formula, system, theory, remark, log10 of the upper limit to the high-pressure-limit rate constant (s⁻¹) at 200 °C, log10 of the upper limit to the high-pressure-limit rate constant (s⁻¹) at 300 °C, log10 of the upper limit to the high-pressure-limit rate constant (s⁻¹) at 400 °C
gas-phase reaction [AlH2Et]2 → 2 AlH2Et, -, a collision-limit estimate on PBE0-D3(BJ), not checked against measurements, 2.3, 5.4, 7.6
gas-phase reaction Ti(NMe2) → Ti + NMe2, -, a collision-limit estimate on CCSD(T)//PBE0-D3(BJ), not checked against measurements; a ground state's spin is unsure; the program warned about an electronic state, -12.8, -7.7, -4.1
gas-phase reaction HfEt(OMe)3 → Hf(OMe)3 + Et, -, a collision-limit estimate on ωB97M(2)//PBE0-D3(BJ), not checked against measurements, -12.0, -6.2, -2.1
gas-phase reaction [LaH3]2 → 2 LaH3, -, a collision-limit estimate on ωB97M-V//PBE0-D3(BJ), not checked against measurements, -13.2, -7.6, -3.7
gas-phase reaction Bi(tBu)Cl2 → BiCl2 + tBu, -, a collision-limit estimate on ωB97M(2)//PBE0-D3(BJ), not checked against measurements, -1.9, 1.9, 4.5
the gas-phase reaction FeCpMe(CO)2 → FeMe(CO)2 + Cp, -, a collision-limit estimate on r2SCAN-D4//PBE0-D3(BJ), not checked against measurements; a ground state's spin is unsure, -20.3, -12.8, -7.5
gas-phase reaction SiH2(thf) → SiH2 + THF, thf: tetrahydrofuran, a collision-limit estimate on CCSD(T)//PBE0-D3(BJ), not checked against measurements, 7.6, 9.3, 10.5
the gas-phase reaction HfF2(OH)2 → HfF(OH)2 + F, -, a collision-limit estimate on CCSD(T)//PBE0-D3(BJ), not checked against measurements, -57.3, -44.4, -35.3
gas-phase reaction SiMe3(NHSiMe3) → SiMe3 + NHSiMe3, -, a collision-limit estimate on r2SCAN-D4//PBE0-D3(BJ), not checked against measurements, -29.4, -20.7, -14.6
the gas-phase reaction [InCl2(OtBu)]2 → 2 InCl2(OtBu), -, a collision-limit estimate on ωB97M-V//PBE0-D3(BJ), not checked against measurements, -8.5, -3.4, 0.2
gas-phase reaction [Al(OiPr)3]2 → 2 Al(OiPr)3, -, a collision-limit estimate on ωB97M(2)//PBE0-D3(BJ), not checked against measurements, -10.5, -5.1, -1.4
the gas-phase reaction Sb(vinyl)3 → Sb(vinyl)2 + vinyl, -, a collision-limit estimate on ωB97M-V//PBE0-D3(BJ), not checked against measurements, -10.6, -5.4, -1.9
gas-phase reaction FeCpMe(CO)2 → FeCp(CO)2 + Me, -, a collision-limit estimate on ωB97M(2)//PBE0-D3(BJ), not checked against measurements; far from the other functionals, -7.9, -3.2, 0.1
gas-phase reaction [GaCl2Br]2 → 2 GaCl2Br, -, a collision-limit estimate on CCSD(T)//PBE0-D3(BJ), not checked against measurements, 8.8, 10.6, 11.9
gas-phase reaction Hf(NH2)(OMe)3 → Hf(NH2)(OMe)2 + OMe, -, a collision-limit estimate on CCSD(T)//PBE0-D3(BJ), not checked against measurements, -36.1, -26.4, -19.6
gas-phase reaction Mn(dmp)2 → Mn(dmp) + dmp, dmp: 3-dimethylaminopropyl, a collision-limit estimate on r2SCAN-D4//PBE0-D3(BJ), not checked against measurements, -10.1, -4.6, -0.7